crystal & functional & remark & result \\
\hline
*BH₂F → *BHF + *H over Ru(0001) & harmonic transition-state theory on optB88-vdW//rev-vdW-DF2 & the same calculation in rev-vdW-DF2 missed its lab check on barriers; a bond is so stretched that an adsorbate may be little more than its pieces; a reactant or product has no intact minimum & log10 of the forward rate constant in s⁻¹ at 200 °C 12.3; log10 of the forward rate constant in s⁻¹ at 300 °C 12.5; log10 of the forward rate constant in s⁻¹ at 400 °C 12.6 \\
the reaction HCOOH* + F* → HCOO* + HF* on Mo(111) & harmonic transition-state theory on rev-vdW-DF2 & this method missed its lab check on barriers & log10 of the site-normalized forward rate constant in s⁻¹ at unit coverages, 200 °C 7.5; log10 of the site-normalized forward rate constant in s⁻¹ at unit coverages, 300 °C 8.3; log10 of the site-normalized forward rate constant in s⁻¹ at unit coverages, 400 °C 8.8; log10(k_rev/s⁻¹) at 300 °C, per site at unit coverages 11.4 \\